Simulation summary

H loss from adsorbed SiH$_{4}$ to give SiH$_{3}$* and H* on the Ni/Si termination of NiSi(111) in the presence of preadsorbed Si (2.6 atoms nm⁻²), surface cell area 1.16 nm² by rev-vdW-DF2 (remark: not checked against measurements) -> Δ$_{r}$E for separately adsorbed species -0.74 eV
dissociation of TiClBr into TiBr and Cl in the gas phase by CCSD(T)//ωB97X-D3(BJ) (remark: not checked against measurements) -> BDE(0 K) 5.15 eV
inward diffusion of F at the stepped Mo(321) surface, 1.8 F atoms/nm², from its most stable site up to 2.15 Å deep to that 2.15 to 4.3 Å deep by RPBE on rescaled rev-vdW-DF2 geometries (remark: not checked against measurements; a host atom moved far off its site) -> overall ΔE‡ (no ZPE correction) 0.72 eV
thermal ALD of Ir on Ir(111) using Ir(acac)3 and N$_{2}$H$_{4}$, doses: 10 Pa for 2 s then 100 Pa for 10 s, with 5 s purges, acac: acetylacetonate by a mean-field microkinetic model on r2SCAN+rVV10//rev-vdW-DF2 (worse than guessing on published processes) (remark: this model missed its lab check; the model has no sink for the precursor's carbon, so any that stays limits growth; self-limited growth) -> net growth per cycle (GPC) of Ir at 300 °C 0.62 atoms/nm², net growth per cycle (GPC) of Ir at 400 °C 0.87 atoms/nm²